Calculated properties

compound, case, method, remark, result
surface reaction Al(CH3)3_ads → Al(CH3)2_ads + CH3_ads on Ru(10-15) with an Al precoverage of 5.9 × 10¹⁴ atoms/cm², supercell area of 1.35 nm², harmonic transition-state theory on r²SCAN+rVV10//rev-vdW-DF2, "the same calculation in rev-vdW-DF2 missed its lab check on clean surfaces' barriers; an adsorbed state may be short-lived; it may split as it lands; no saddle, as the path falls straight to the products; may be too fast, as any rise to the separated fragments isn't counted; further bonds break past the saddle", log10(k_f/s⁻¹) at 200 °C 11.5; log10(k_f/s⁻¹) at 300 °C 11.8; log10(k_f/s⁻¹) at 400 °C 12.0
formation of cyclo[CH2CH2CH2CHCH]* and H* from cyclo[CH2CH2CH2CH2CH]* on the Ir(100) facet, -, harmonic transition-state theory on r²SCAN+rVV10//rev-vdW-DF2, the same calculation in rev-vdW-DF2 missed its lab check on barriers, "log10(k_f/s⁻¹) at 200 °C 11.5; log10(k_f/s⁻¹) at 300 °C 11.8; log10(k_f/s⁻¹) at 400 °C 11.9; log10 of the site-normalized backward rate constant in s⁻¹ at unit coverages, 300 °C 4.2"
HCHO(ads) → HCO(ads) + H(ads) on Mo(110) at a C6H6 precoverage of 1.7 nm⁻², supercell area of 1.75 nm², harmonic transition-state theory on rev-vdW-DF2, this method missed its lab check on clean surfaces' barriers, "log10(k_f/s⁻¹) at 200 °C 10.1; log10(k_f/s⁻¹) at 300 °C 10.7; log10(k_f/s⁻¹) at 400 °C 11.1; log10 of the site-normalized backward rate constant in s⁻¹ at unit coverages, 300 °C 5.4"
Al(CH3)2Cl* → Al(CH3)Cl* + CH3* on CH2CHCH2-precovered (3.2 nm⁻²) Al/Ni-terminated NiAl(110), supercell area of 0.94 nm², harmonic transition-state theory on r²SCAN+rVV10//rev-vdW-DF2, "the same calculation in rev-vdW-DF2 missed its lab check on clean surfaces' barriers; the barrier may be too high, as the path starts above the reactants' lowest state; the saddle has no imaginary mode on a rigid slab; may be too fast, as any rise to the separated fragments isn't counted", log10(k_f/s⁻¹) at 200 °C 4.8; log10(k_f/s⁻¹) at 300 °C 6.1; log10(k_f/s⁻¹) at 400 °C 7.0; log10 of the unblocked reaction probability per gas-surface encounter at 300 °C (no blocking by the layer) -1.1
reaction Rh(CH2CHCH2)(CO)2* + O* → Rh(CH2CHCH)(CO)2* + OH* on the Rh(100) surface, -, harmonic transition-state theory on rev-vdW-DF2, this method missed its lab check on barriers, "200 °C forward rate constant per site at unit coverages, log10(k/s⁻¹) 4.9; 300 °C forward rate constant per site at unit coverages, log10(k/s⁻¹) 6.3; 400 °C forward rate constant per site at unit coverages, log10(k/s⁻¹) 7.2; log10 of the site-normalized backward rate constant in s⁻¹ at unit coverages, 300 °C 3.8"
Al(CH3)2Cl* → Al(CH3)2* + Cl* step on an Al3Sc(111) slab with Al/Sc termination and 2.5 acac per nm² already adsorbed, "2.03 nm² cell, acac: acetylacetonate", harmonic transition-state theory on r²SCAN+rVV10//rev-vdW-DF2, "the same calculation in rev-vdW-DF2 missed its lab check on clean surfaces' barriers; the barrier may be too high, as the path starts above the reactants' lowest state; may be too fast, as any rise to the separated fragments isn't counted", log10(k_f/s⁻¹) at 200 °C 1.7; log10(k_f/s⁻¹) at 300 °C 3.5; log10(k_f/s⁻¹) at 400 °C 4.8; log10 of the unblocked reaction probability per gas-surface encounter at 300 °C (no blocking by the layer) -4.0
"surface reaction of adsorbed ZrI4 with adsorbed H, giving adsorbed ZrI3 and HI, on the Al-terminated (110) face of D0₂₃-type ZrAl3", -, harmonic transition-state theory on optB88-vdW//rev-vdW-DF2, "the same calculation in rev-vdW-DF2 missed its lab check on barriers; the saddle is only one stage's, and another may be higher; DFT didn't follow the whole path", "200 °C forward rate constant per site at unit coverages, log10(k/s⁻¹) -9.9; 300 °C forward rate constant per site at unit coverages, log10(k/s⁻¹) -5.8; 400 °C forward rate constant per site at unit coverages, log10(k/s⁻¹) -2.9; log10 of the site-normalized backward rate constant in s⁻¹ at unit coverages, 300 °C 9.8"
decomposition of RuCl2(CO)3* to RuCl2(CO)2* + CO* on Al-terminated RuAl(100) with an overlayer of 14.9 Al atoms nm⁻², supercell area of 1.07 nm², harmonic transition-state theory on optB88-vdW//rev-vdW-DF2, "the same calculation in rev-vdW-DF2 missed its lab check on clean surfaces' barriers; it may split as it lands; the layer is metastable; only an estimate, as no saddle converged; may be too fast, as any rise to the separated fragments isn't counted; further bonds break past the saddle", log10(k_f/s⁻¹) at 200 °C 4.9; log10(k_f/s⁻¹) at 300 °C 6.3; log10(k_f/s⁻¹) at 400 °C 7.3
the reaction Si3H8* → SiH3SiH2SiH2* + H* on Si-terminated CoSi2(111) precovered with 6.3 CH2CHCH2 per nm², 1.12 nm² cell, harmonic transition-state theory on rev-vdW-DF2, "this method missed its lab check on clean surfaces' barriers; the surface itself rearranges; the barrier may be too high, as the path starts above the reactants' lowest state; the layer rearranges into a higher form than its reference, and a lower one may exist; the search may have missed a lower arrangement of the layer; a lower path may have been missed; only an estimate, as no saddle converged", log10(k_f/s⁻¹) at 200 °C -4.3; log10(k_f/s⁻¹) at 300 °C -1.6; log10(k_f/s⁻¹) at 400 °C 0.3
the reaction Cu(dmap)2* → Cu(CH3N(CH3)CH2C(CH3)O)(dmap)* + H* on Al-terminated θ-CuAl2(001) precovered with 2.7 CH3CH(CH2)CH3 per nm², "1.83 nm² cell, dmap: 1-dimethylamino-2-propoxide", harmonic transition-state theory on optB88-vdW//rev-vdW-DF2, "the same calculation in rev-vdW-DF2 missed its lab check on clean surfaces' barriers; the surface itself rearranges; the layer rearranges into a higher form than its reference, and a lower one may exist; the search may have missed a lower arrangement of the layer; may be too fast, as any rise to the separated fragments isn't counted", log10(k_f/s⁻¹) at 200 °C 1.1; log10(k_f/s⁻¹) at 300 °C 3.3; log10(k_f/s⁻¹) at 400 °C 4.8
SiF3CH3* → CH3* + SiF3* on Si-terminated Mo5Si3(110), -, harmonic transition-state theory on optB88-vdW//rev-vdW-DF2, the same calculation in rev-vdW-DF2 missed its lab check on barriers, "log10(k_f/s⁻¹) at 200 °C -8.8; log10(k_f/s⁻¹) at 300 °C -5.4; log10(k_f/s⁻¹) at 400 °C -2.9; log10 of the site-normalized backward rate constant in s⁻¹ at unit coverages, 300 °C -7.0; log10 of the fraction of gas-phase collisions with the surface that lead to reaction at 300 °C -17.6"
the reaction SiH3CH3* → CH3* + SiH3* on Ni/Si-terminated NiSi(111) precovered with 1.9 (Cp) per nm², 1.54 nm² cell, harmonic transition-state theory on r²SCAN+rVV10//rev-vdW-DF2, "the same calculation in rev-vdW-DF2 missed its lab check on clean surfaces' barriers; an adsorbed state may be short-lived; only an estimate, as no saddle converged", log10(k_f/s⁻¹) at 200 °C 2.4; log10(k_f/s⁻¹) at 300 °C 3.8; log10(k_f/s⁻¹) at 400 °C 4.7